Ga₂Sc₂GeO₈ (C2/m), neutral Ge on the Ga site (Ge(Ga)), 26-atom supercell, referenced to the pure elements by r2SCAN meta-GGA → formation energy 2.92 eV